{"compound": "S4 Se2 Sn2 Ti1", "space_group": "P3m1", "system": "aluminum on the tin site (next to 3 S and 3 Se), 12.5% Al-doped", "method": "SCAN", "remark": "doubtful", "total magnetization of the cell [μ_B]": 0.140, "largest on-site spin moment [μ_B]": 0.022}
{"compound": "Al1 Cu1 In1 O4", "space_group": "R3m", "system": "neutral aluminum-on-copper antisite, 28-atom supercell", "method": "DFT-PBEsol", "total magnetization of the cell [μ_B]": 2, "largest on-site spin moment [μ_B]": 0.463}
{"compound": "Fe4 Ni7 Pt5", "space_group": "Cmm2", "system": "iridium on the platinum site (site 4 of 4), 20% Ir-doped", "method": "WC", "remark": "doubtful", "total magnetization of the cell [μ_B]": 18.24}
{"compound": "Al2 In1 O6 Sc1", "space_group": "R3", "system": "neutral aluminum vacancy defect (site 2 of 2), 40-atom supercell", "method": "RPBE", "total magnetization of the cell [μ_B]": 2.999, "largest on-site spin moment [μ_B]": 0.422}
{"compound": "Ge1 N2 Zn1", "space_group": "P3m1", "system": "neutral nitrogen self-interstitial, 36-atom supercell", "method": "DFT (r2SCAN)", "remark": "doubtful", "total magnetization of the cell [μ_B]": 0.031, "largest on-site spin moment [μ_B]": 0.002}
{"compound": "Ba2OI2", "space_group": "Ibam", "system": "Te substituting for I, 25% Te", "method": "PBE+D3", "total magnetization of the cell [μ_B]": 1, "largest on-site spin moment [μ_B]": 0.296}
{"compound": "WMoS2Se2", "space_group": "P3m1", "system": "neutral Se-on-W antisite (next to 6 S), 36-atom cell", "method": "PBE+D3(BJ)", "remark": "doubtful", "total magnetization of the cell [μ_B]": 0.172, "largest on-site spin moment [μ_B]": 0.046}
{"compound": "CdZn2S3", "space_group": "P3m1", "system": "neutral Cd vacancy (site 1 of 2), 36-atom cell", "method": "DFT-PBE", "remark": "doubtful: the moment doesn't fit the electron count, so bands are partly filled on this k-mesh", "total magnetization of the cell [μ_B]": 0.760, "largest on-site spin moment [μ_B]": 0.084}